Calculated properties

- Sn2InSbTe5 (space group P2_1), free-standing 2D crystal, 2 layers: HISS+SOC calculated smallest direct gap 1.087 eV
- GeSi6C (space group R3m), (11-20) face, 3.7 Å film: HSE06 hybrid DFT calculated smallest direct gap 1.297 eV
- SrMgZn2F8 (space group Cmmm), (010) face, 3.5 Å film: HSE06 hybrid DFT calculated smallest direct gap 5.644 eV
- LiI (space group Fm-3m), (110) surface, 8.4 Å film: evGW0@r2SCAN calculated smallest direct gap 6.646 eV; vs lab value: bulk LiI (NaCl structure, Fm-3m): band gap 6.1 eV
- BaMgO2 (space group P4/nmm): PBEsol+D3 calculated smallest direct gap 2.772 eV
- AgInHfS3 (space group Cmcm): HSE06 hybrid DFT calculated smallest direct gap 1.339 eV
- CaMgF4 (space group C2/c), (001) surface, 7.8 Å film: DFT (PBEsol) calculated smallest direct gap 6.103 eV
- Li2SeI6 (space group R-3), free-standing 2D crystal, 1 layer: r2SCAN+D3(BJ) calculated smallest direct gap 1.962 eV
- Ga3NPSb (space group P3m1), (11-20) face, 5.6 Å film: v2-sregTM calculated smallest direct gap 0.598 eV
- ordered AlP0.8Sb0.2 (space group I-4), (100) face, 4.4 Å film: DFT (PBEsol) (remark: doubtful: the gap is so narrow that the bands may be crossed or inverted) calculated smallest direct gap 0.267 eV
- scandium oxide chloride (space group Pmmn), free-standing 2D crystal, 2 layers: DFT-LDA calculated smallest direct gap 4.089 eV
- Li2TeI6 (space group R-3), sheet, 2 layers: HSE12s calculated smallest direct gap 2.745 eV, reciprocal of the direction-averaged inverse hole effective mass 1.331 m_e
- Al3AsSb2 (space group P6_3mc), (10-10) face, 7.3 Å film: rSCAN calculated smallest direct gap 1.215 eV
- B2S2O9 (space group C2), sheet, 1 layer: r2SCAN+D4 calculated smallest direct gap 8.136 eV
- RbScTe2 (space group R-3m), (11-20) face, 4.3 Å film: HSE06 hybrid DFT calculated smallest direct gap 2.697 eV
- BiSbTe3 (space group Pmn2_1), free-standing 2D crystal, 2 layers: r2SCAN+D3(BJ) calculated smallest direct gap 1.024 eV